{"compound": "ordered Sr0.5Ca0.5Si2O5", "space_group": "P1, no. 1", "method": "DFT-PBEsol", "remark": "doubtful", "harmonic mean of the directional hole effective masses [mₑ]": 2.491}
{"compound": "PbCdS2", "space_group": "P3m1", "system": "on the lattice of PbCdSe2", "method": "DFT-r2SCAN", "remark": "doubtful: a control may not isolate what it is meant to, or may not be quite as described", "harmonic mean of the directional hole effective masses [mₑ]": 0.910}
{"compound": "ethylene glycol (C2H6O2)", "method": "vdW-DF2", "harmonic mean of the directional hole effective masses [mₑ]": 4.849}
{"compound": "C4Cl3CoO4Ge", "space_group": "R3, no. 146", "method": "LDA+U", "remark": "doubtful", "harmonic mean of the directional hole effective masses [mₑ]": 8.890}
{"compound": "CS2", "space_group": "P42/mnm", "method": "r2SCAN+rVV10", "remark": "doubtful", "harmonic mean of the directional hole effective masses [mₑ]": 1.129}
{"compound": "C6H4Br2O2S", "space_group": "Pc, no. 7", "system": "+2% (001) biaxial strain", "method": "r2SCAN+D3(BJ)-ATM", "harmonic mean of the directional hole effective masses [mₑ]": 7.239, "energy difference ΔE with respect to the unstrained lattice [meV/atom]": 0.489, "half-trace of the in-plane stress tensor (compression negative) [GPa]": 0.284}
{"compound": "KNbO3", "space_group": "P4mm", "method": "WC", "remark": "doubtful", "harmonic mean of the directional hole effective masses [mₑ]": 1.500}
{"compound": "SnGe2SeTe2", "space_group": "Cm, no. 8", "method": "DFT-PBEsol", "remark": "doubtful: the gap is so narrow that the bands may be inverted", "harmonic mean of the directional hole effective masses [mₑ]": 0.163}